At the ωB97M-V/SMD//B3LYP-D4 level, the intermediate in the aqueous oxidation of the Si-H bond of SiH(SiH3)2-H (a cluster model of silicon) by H2O2 (4 further explicit waters, etchant at 1 mol/L, multistep oxidation; at this point: adduct) shows a WBI of the Si–H bond to the leaving group of 0.91, a charge of the central Si in Knizia's intrinsic atomic orbital scheme of 0.31 e, an IAO-derived partial atomic charge on the H being displaced of -0.14 e and a bond order (Wiberg) of the new Si–O linkage of 0.22.

At the rev-vdW-DF2 level, CHOH* → COH* + H* on Al/Ru-terminated RuAl(110) (remark: not checked against measurements) shows a reaction energy E_rxn, non-interacting separate adsorbates of -0.70 eV.

According to harmonic transition-state theory on rev-vdW-DF2, the reaction Cu(dmap)2* → Cu(CH3N(CH3)CH2C(CH3)O)(dmap)* + H* on Al/Cu-terminated θ-CuAl2(101) (dmap: 1-dimethylamino-2-propoxide) (remark: this method missed its lab check on barriers; the barrier may be far too high, as the path may not begin at the reactant's lowest pose; it probably has a faster way to split) has a log10 of the reactive sticking probability at 300 °C of 0.0.

According to ωB97X-D3(BJ), the transition state of the gas-phase ligand exchange Rh(hfac)(CO)2 + Si2H6 → RhH(CO)2 + CF3C(O)CHC(CF3)OSiH2SiH3 (singlet path, step 2 of 2; hfac: hexafluoroacetylacetonate) has an interatomic distance R(Rh-O) for the bond cleaved during the reaction of 2.18 Å, a Rh-O Mayer bond order (bond broken by the reaction) of 0.18, an interatomic distance R(Si-H) for the bond cleaved during the reaction of 3.46 Å, a Si-H Mayer bond order (bond broken by the reaction) of 0.00, a Rh–H distance (bond formed in the reaction) of 1.55 Å and a Mayer bond index of the Rh-H bond that the reaction creates of 0.89.

According to PBEsol ΔSCF on r2SCAN+rVV10 geometries, an O atom (bonded to H and O, and to Cu of the surface) of intact adsorbed HO2 on bare Cu(111) (coverage 1.14 per nm²) (remark: at best metastable, as a reacted form is lower) has an O 1s binding energy (referenced to the Fermi level, calibrated to one measured line) of 531.96 eV.

According to HSE06 hybrid DFT, substitutional chlorine on the oxygen site next to substitutional nitrogen on the oxygen site (ClO–NO) in β-gallium oxide (space group No. 12) (charge +1, spin 1/2, on the O site with 3 Ga at a mean 1.91 Å and the O site with 3 Ga at a mean 1.87 Å, about C1 symmetry, nucleus: Cl with 3 Ga at 2.28 to 2.41 Å, part of the defect, 3.15 Å from the atom with the most spin) (remark: the isotropic part lacks core polarization; in a test radical the isotropic part was over 25% off the all-electron value) has a smallest-magnitude principal component of A(³⁵Cl) of -1.35 MHz, a ³⁵Cl A-tensor eigenvalue with the middle absolute value of -1.41 MHz and a largest-magnitude principal component of A(³⁵Cl) of 2.67 MHz.

According to r2SCAN meta-GGA, an iron interstitial defect (Fe(i)) in cubic ordered Mg0.25Zn0.75Se (space group No. 215) (ordered alloy) (remark: a lower state may be missing) has a number of unpaired electrons in the +3 charge state of 5, a number of unpaired electrons in the +2 charge state of 4, a number of unpaired electrons in the +1 charge state of 3, a number of unpaired electrons in the 0 charge state of 2, a μ_Fe in the PAW sphere at defect charge state q = +3 of 3.61 Bohr magnetons and a μ_Fe in the PAW sphere at defect charge state q = +2 of 3.34 Bohr magnetons.

According to LAK on r2SCAN geometries, Zn2SnO4 (P4122) with 6.25% of the Sn atoms replaced by W (7.7×10²⁰ cm⁻³) (periodic neutral impurities, r2SCAN lattice of the undoped host, spin-orbit coupling neglected) (remark: not checked against measurements; dopant states pin the Fermi level, so the carrier count is an estimate) has a Fermi level relative to the conduction band minimum in the rigid-band model of the undoped host with the same number of electrons of 0.831 eV and a DOS at the Fermi level in the rigid-band approximation (undoped host, same electron density) of 1.3e+21 per eV per cm³.

According to harmonic transition-state theory on RPBE//rev-vdW-DF2, the reaction Rh(acac)(cod)* → Rh(cod)* + acac* on Rh(211) (acac: acetylacetonate, cod: 1,5-cyclooctadiene) (remark: the barrier may be too low, as DFT didn't follow the whole path) has a log10 kf(200 °C) in s⁻¹ of 9.7, a log10 kf(300 °C) in s⁻¹ of 10.1, a log10 kf(400 °C) in s⁻¹ of 10.5, a log10 of the site-normalized backward rate constant in s⁻¹ at unit coverages, 300 °C of -1.9 and a log10 of the reactive sticking probability at 300 °C of -7.1.

At the r2SCAN+rVV10 level, the reaction Si-CH3 + H2S → Si-SH + CH4 of one molecule with one Si-CH3 bond in organosilicate glass (SiCOH) in porous form (methyl:Si = 2:3, cell formula Si27C18O45H54) (at one 1.84 Å bond picked as typical, with the attacked Si bonded to O at 1.62, O at 1.62, O at 1.64 and C at 1.84 Å, and the leaving C to H at 1.09, H at 1.09, H at 1.09 and Si at 1.84 Å at angles of 111°, 111° and 111° to the bond, at the transition state) (remark: the glass is a bond-switching model) shows a net Bader charge of the silicon atom under attack of 3.14 e, a Bader effective charge of the departing C atom of -0.54 e, an AIM charge on the sulfur atom from the reactant molecule of -0.45 e and a q_Bader(transferred H) of 0.14 e.

According to HSE06 hybrid DFT, substitutional aluminum on the zirconium site next to substitutional nitrogen on the oxygen site (AlZr–NO) in monoclinic zirconia (space group No. 14) (charge +1, spin 1/2, on the O site with 3 Zr at a mean 2.09 Å, about C1 symmetry, nucleus: O with 3 Zr at 2.03 to 2.19 Å, 2.84 Å from the atom with the most spin) (remark: this charge is never the stable one) has an a_iso(¹⁷O) of -6.27 MHz, a ¹⁷O anisotropic HFCC A_aniso (A∥ = A_iso + 2A_aniso) of -3.11 MHz, a ¹⁷O NQCC of 0.81 MHz, an EFG asymmetry (Vxx − Vyy)/Vzz of 0.71, a spin density integrated over the atom's Voronoi cell of 0.018 electrons and a net s-electron spin within the atom's projector augmented-wave sphere of 0.001 electrons.

At the ωB97M-V without VV10//ωB97X-D3(BJ) level, gaseous GeMe3(NiPr2) (name: (diisopropylamino)trimethylgermane) (remark: not checked against measurements) shows an isotropic static electronic polarizability of 22.3 Å3.

According to DD-RSH-CAM, a chromium interstitial defect (Cr(i)) in 2H-molybdenum diselenide (remark: a lower state may be missing; this method missed its lab check) has a most positive stable charge state of 2 e and a lowest stable charge state of 0.00 e.

According to r2SCAN meta-GGA, an O atom (bonded to 3 In; 2.93 Å from the defect) at an O vacancy (charge 0; the missing O was bonded to 2 In and 1 Zn; nearest metals In at 1.5 Å, In at 1.9 Å, Zn at 2.1 Å, Zn at 3.6 Å and In at 3.6 Å) in amorphous In-Zn oxide (In:Zn = 2:1) (remark: not checked against measurements; a learned potential made the glass; includes a lasting rearrangement of the glass; with the core hole its sign may differ) has an initial-state chemical shift of the O 1s binding energy from its mean in the defect-free film of -0.34 eV and an initial-state oxygen 1s core-electron binding energy minus that of the same atom without the defect of 0.06 eV.

At the r2SCAN+rVV10//rev-vdW-DF2 level, the surface reaction ScI3(ads) → ScI2(ads) + I(ads) on Al/Sc-terminated Al3Sc(111) initially covered with CH3CH(CH2)CH3 at 3.4 per nm² (A = 1.16 nm²) (remark: the same calculation in rev-vdW-DF2 missed its lab check on clean surfaces' barriers; the barrier may be too high, as the path starts above the reactants' lowest state; the saddle has no imaginary mode on a rigid slab; the layer rearranges into a higher form than its reference, and a lower one may exist; any barrier to entering the layer is left out) shows a transition-state energy relative to the gas-phase reactant of -0.89 eV.

According to LAK on r2SCAN geometries, an In atom (bonded to 5 O; 2.90 Å from the defect) at interstitial H (charge +1; as a hydroxyl; nearest metals In at 2.6 Å, Ga at 2.6 Å, Ga at 2.7 Å, In at 2.9 Å and In at 2.9 Å) in amorphous In-Ga mixed oxide with a molar In-to-Ga ratio of 3:1 (remark: such values missed their lab check, which had only other elements; a learned potential made the glass) has a nuclear quadrupole interaction constant C_Q(¹¹⁵In) of -99 MHz.

According to r2SCAN meta-GGA, an O atom (bonded to 1 Ga and 2 Zn; 3.23 Å from the defect) at interstitial H (charge -1; as H on metal; nearest metals Zn at 1.7 Å, Zn at 1.7 Å, Zn at 2.2 Å, Zn at 2.8 Å and Zn at 3.4 Å) in amorphous Ga-Zn mixed oxide with a molar Ga-to-Zn ratio of 1:5 (remark: such values missed their lab check; a learned potential made the glass; usually not the lowest form at this charge; the sign means little, as η is near 1) has a ¹⁷O C_Q of -3.81 MHz and an electric-field-gradient (EFG) asymmetry η of 0.98.

According to transition-state theory with Eckart tunneling on PW6B95-D3(BJ)//ωB97X-D3(BJ), the gas-phase proton-transfer reaction Ga(CH3)3 + CH3SH → Ga(CH3S)(CH3)2 + CH4 (remark: the same calculation in ωB97M-V missed its lab check on rates) has a log₁₀ of the rate coefficient in cm³ molecule⁻¹ s⁻¹ at 100 °C in the high-pressure limit of -19.9, a log₁₀ of the rate coefficient in cm³ molecule⁻¹ s⁻¹ at 200 °C in the high-pressure limit of -18.8, a log₁₀ of the rate coefficient in cm³ molecule⁻¹ s⁻¹ at 300 °C in the high-pressure limit of -17.9 and a log₁₀ of the rate coefficient in cm³ molecule⁻¹ s⁻¹ at 400 °C in the high-pressure limit of -17.3.

At the HSE06 on r2SCAN geometries level, an O atom (bonded to 1 In and 3 Zn; 3.32 Å from the defect) at an O vacancy (charge +2; the missing O was bonded to 2 In and 2 Zn; nearest metals In at 2.1 Å, In at 2.2 Å, Zn at 2.4 Å, Zn at 2.7 Å and Zn at 3.3 Å) in amorphous In-Zn mixed oxide with a molar In-to-Zn ratio of 1:1 (remark: such values missed their lab check; a learned potential made the glass) shows a ¹⁷O C_Q of 3.04 MHz.

According to HSE06 on r2SCAN geometries, Si3Ge in the P-4m2 structure with 6.25% substitution of Ge by Pb (7.5×10²⁰ cm⁻³) (ordered alloy supercell, periodic charge-neutral doping, pristine r2SCAN lattice constants, SOC not included) (remark: this method missed its lab check) has a calculated doped-minus-undoped band gap difference using the host-like band edges of -0.101 eV.

According to LAK on r2SCAN geometries, zinc-blende SiC (3C, F-43m) containing 7.6×10²⁰ Pb atoms/cm³ in place of 1.56% of the C atoms (periodic neutral impurities, r2SCAN lattice of the undoped host, spin-orbit coupling neglected) (remark: not checked against measurements) has a doping-induced energy shift of the bottom level of the split CB edge manifold of -0.298 eV, a CB-edge spectral weight in the lowest split level of 31 %, a shift of the second-lowest split CBM level upon doping of 0.065 eV and a spectral weight of the second-lowest level of the split conduction band edge of 65 %.

At the detailed balance with unit sticking on rev-vdW-DF2 level, (CH3)2NNH2/Pt(111) (remark: this method missed its lab check on binding energies) shows a base-10 logarithm of the desorption rate constant in s⁻¹ at 200 °C of -0.4, a base-10 logarithm of the desorption rate constant in s⁻¹ at 300 °C of 2.6 and a base-10 logarithm of the desorption rate constant in s⁻¹ at 400 °C of 4.7.

According to harmonic transition-state theory on optB88-vdW//rev-vdW-DF2, *Al(C2H5)3 → *Al(C2H5)2 + *C2H5 on RhAl(110) (Al/Rh-terminated, Rh precoverage 15.8 nm⁻²) (A = 1.01 nm²) (remark: the same calculation in rev-vdW-DF2 missed its lab check on clean surfaces' barriers; an adsorbed state may be short-lived; it may split as it lands; may be too fast, as any rise to the separated fragments isn't counted) has a log10 kf(200 °C) in s⁻¹ of 11.9, a log10 kf(300 °C) in s⁻¹ of 12.1 and a log10 kf(400 °C) in s⁻¹ of 12.2.

According to ωB97M-V/SMD//B3LYP-D4, HF-induced splitting of GeH2(SiH3)-SiH3 (SiGe model cluster) at its Ge–Si bond with H3O⁺ as co-reactant under aqueous conditions (+3 explicit H2O, [etchant] = 1 mol/L, preassociated, dissociative) (remark: this method missed its lab check; the change with temperature is unreliable; ωB97M-V's barriers for Ge and SiGe are far above those from measured etch rates) has a ΔG‡ at 80 °C (maximum rise in G from the reactants or any prior minimum) of 195.8 kJ mol⁻¹ and a base-10 logarithm of the per-bond Eyring rate in s⁻¹ at 80 °C and a pre-associated etchant concentration of 1 mol L⁻¹ of -16.1.

According to r2SCAN-D4//ωB97X-D3(BJ), the gas-phase proton-transfer reaction MoCl3I2 + HI → MoCl2I3 + HCl (remark: the same calculation in ωB97M-V missed its lab check on activation energies) has an activation enthalpy at 298 K relative to the separated reactants on the doublet surface of 10.2 kJ mol⁻¹.

According to r2SCAN on HSE06 geometries, substitutional beryllium on the boron site (BeB) in h-boron nitride (space group No. 194) (at the measured lattice, charge 0, spin 1/2, about C2v symmetry, nucleus: N with 2 B at 1.41 Å and 1 Be at 1.54 Å, 2.69 Å from the atom with the most spin, mean of 2 alike) has a quadrupolar coupling constant CQ for nitrogen-14 of -2.41 MHz and a spin density integrated over the atom's Voronoi cell of 0.067 electrons.

At the DFT (PBEsol) level, the band of the bend of OH bonded to Si (mixed with the Si-O stretch of OH bonded to Si; motion of the slab's own bonds; one mode per cell) at the reacting site before the step O-H* + Ru(EtCp)(dmpd) → O-Ru(EtCp)* + Hdmpd (dmpd = 2,4-dimethylpentadienyl) on hydroxylated (101) face of α-cristobalite SiO2 with 4.9 OH nm⁻² present as single silanols (simulation cell of 1.6 nm²) (remark: not checked against measurements; rough, from few k-points) shows a sum of the two in-plane components of the infrared intensity per cell of 110 km/mol.

At the RPBE level, Mo diffusion along the coincidence interface of Ru(0001) with N-terminated TiN(111) (matched at 16:13 surface cells, rotated by 13.9°, TiN strained by 0.3% and 0.3%) (remark: the same calculation in r2SCAN missed its lab check; an idealized interface) shows an energy barrier for migration along [2-1-10] of the pair formed by Mo on a Ru site and a Ru vacancy of 2.40 eV and an energy barrier for migration along [01-10] of the pair formed by Mo on a Ru site and a Ru vacancy of 2.40 eV.

At the binary-encounter-Bethe (BEB) theory on Hartree-Fock orbitals with an ωB97M-V threshold level, gaseous SiH2(NH2) (name: amidodihydridosilicon) (remark: this method missed its lab check) shows a maximum of the total ionization cross section σ_ion(E) for electron collisions of 6.83 Å².

According to HSE06 hybrid DFT, substitutional nickel on the lanthanum site (NiLa) in hexagonal lanthanum oxide (total spin moment of 1 μB in the -2 charge state and 0 μB in the -3 charge state) (remark: it has rearranged away from the named sites; a lower electronic state was found; such values missed their lab check) has an E_rel (q = -2, from the q = -3 geometry) of 1.23 eV, a Huang–Rhys S of the final charge state -2 after a vertical transition at the geometry of charge state -3 of 47, an effective vibrational quantum ħΩ at charge -2 along the generalized coordinate Q between charge states -2 and -3 of 22 meV, an E_rel (q = -3, from the q = -2 geometry) of 1.56 eV, a Huang–Rhys S of the final charge state -3 after a vertical transition at the geometry of charge state -2 of 63 and an effective vibrational quantum ħΩ at charge -3 along the generalized coordinate Q between charge states -2 and -3 of 21 meV.

At the DFT (PBEsol) level, the solute Mo on the (110) surface of W (space group Im-3m) (unreconstructed, with the step along [1-11], on the vicinal (5 4 -1) surface with terraces 11.6 Å wide, one Mo per 8.2 Å of step, with Mo in place of a top-layer W atom in the terrace's middle) shows a Δz above the unrelaxed top layer of the terrace of -0.06 Å and a d_min(Mo-W) of 2.68 Å.

According to r2SCAN+rVV10, the etch step H2O2(g) → H2O (near the surface, with no covalent bond to it) + O (on the site's own Ge and its neighbour Si), with the surface's Ge-Si (the named bond) parted (the first reaction of H2O2 near the Ge-Si dimer bond of (*Si)2(*SiH)GeH) on Si0.5Ge0.5(100)-(2×1), with one H on each dimer atom (near the site: one Si atom starts bonded to H at 1.49, Ge at 2.38, Ge at 2.39, Ge at 2.44 Å, 1.22 nm² cell) (remark: one random arrangement of the alloy) has a zero-point correction to the activation barrier from the adsorbed state of -0.05 eV, a ZPE correction to the transition-state energy (vs. separated reactants) of -0.01 eV, a zero-point energy contribution to the adsorption energy prior to reaction of 0.03 eV and a zero-point energy correction to the reaction energy, from separated reactants to product of 0.04 eV.